DFT results

With r2SCAN, we obtain for trigonal iron germanide (Fe₅Ge) (P-3m1, No. 164) (without spin polarization) a density of states within about 0.2 eV of the Fermi energy of 1.922 states/eV per atom and an energy relative to the ferromagnetically initialized state of 950.2 meV per Fe atom.
With LDA, we obtain for Hg3Mg5S7Se (P3m1) a directionally averaged hole effective mass (harmonic mean) of 0.401 mₑ.
With r2SCAN, we obtain for tetragonal erbium iridium silicide (ErIrSi₃) (I4mm, No. 107) (under uniaxial strain of -1.6% in the [001] direction) a volume per atom of 16.9 Å³ per atom.
Calculations on rhombohedral In₂Ga₂Sb₃As (R3m, No. 160) with r2SCAN+rVV10 (remark: doubtful: it includes the strain energy of another functional's geometry) yield a heat of formation of -0.18 eV atom⁻¹.